We ran PBEsol on MgAl2O4 spinel in Fd-3m (-3% uniaxial strain along [001]) and found that its strain energy is 4.110 meV atom⁻¹ and its uniaxial tensile stress (negative in compression) is -4.293 GPa.

We ran MACE-MPA-0 (machine-learned potential) on zinc-blende ZnS in F-43m (-2% biaxial strain in the (001) plane) and found that its strain energy is 4.012 meV atom⁻¹ and its avg. in-plane stress (+ = tension) is -1.631 GPa.

We ran CHGNet 0.3.0 (machine-learned potential) on InTe in Fm-3m (-3% biaxial strain in the (111) plane, other dimensions held) and found that its strain energy is 12.89 meV atom⁻¹ and its avg. in-plane stress (+ = tension) is -2.483 GPa.

We ran PBEsol on antifluorite Na2Se in Fm-3m (+0.5% biaxial strain in the (111) plane) and found that its strain energy is 0.164 meV atom⁻¹ and its avg. in-plane stress (+ = tension) is 0.250 GPa.

When NaNCO in R3m (+2% biaxial strain in the (0001) plane, other dimensions held) is calculated with SevenNet-0 (machine-learned potential), the strain energy is 1.777 meV atom⁻¹ and the avg. in-plane stress (+ = tension) is 0.897 GPa.

When K2Te in Fm-3m (-1% biaxial strain in the (001) plane) is calculated with r2SCAN, the strain energy is 0.797 meV atom⁻¹ and the avg. in-plane stress (+ = tension) is -0.264 GPa.

When TiN (+1% uniaxial deformation along [111]) is calculated with MEAM (force field), the strain energy is 1.359 meV atom⁻¹ and the uniaxial tensile stress (negative in compression) is 4.561 GPa.

When cubic perovskite LiBaF₃ (+1% uniaxial deformation along [001]) is calculated with WC, the strain energy is 0.248 meV atom⁻¹ and the uniaxial tensile stress (negative in compression) is 1.157 GPa.

When MgZnO2 in P-6m2 (+2% biaxial strain in the (0001) plane) is calculated with LDA, the strain energy is 6.467 meV atom⁻¹ and the avg. in-plane stress (+ = tension) is 4.643 GPa.

We ran PET-MAD-S 1.6 (machine-learned potential) on Al₂BAs₃ in I4̄m2, no. 119 ((110) in-plane biaxial strain of -1.5%) and found that its strain energy is 4.499 meV atom⁻¹ and its avg. in-plane stress (+ = tension) is -2.409 GPa.

When CaZn₂Sb₂ in P3̄m1, no. 164 (-1.5% (0001) biaxial strain, out-of-plane dimension fixed) is calculated with r2SCAN, the strain energy is 5.026 meV atom⁻¹ and the avg. in-plane stress (+ = tension) is -2.187 GPa.

When GeSi₃ in P3m1, no. 156 ((0001) in-plane biaxial strain of -0.8%) is calculated with PET-OMat-S (machine-learned potential), the strain energy is 1.682 meV atom⁻¹ and the avg. in-plane stress (+ = tension) is -1.627 GPa.

We ran MEAM (force field) on cubic NbC (-0.75% uniaxial deformation along [001]) and found that its strain energy is 0.872 meV atom⁻¹ and its uniaxial tensile stress (negative in compression) is -3.169 GPa.

When wurtzite BN ((112̄0) in-plane biaxial strain of -0.8%) is calculated with PET-OMat-S (machine-learned potential), the strain energy is 2.382 meV atom⁻¹ and the avg. in-plane stress (+ = tension) is -8.182 GPa.

We ran PET-OMAD-S (machine-learned potential) on CsCl-type RuSi in Pm-3m (+1.5% uniaxial strain along [110], other dimensions held) and found that its strain energy is 3.249 meV atom⁻¹ and its uniaxial tensile stress (negative in compression) is 5.524 GPa.

We ran GFN1-xTB (tight binding) on SiC in P3m1, no. 156 ((0001) in-plane biaxial strain of +0.75%) and found that its strain energy is 1.861 meV atom⁻¹ and its avg. in-plane stress (+ = tension) is 3.405 GPa.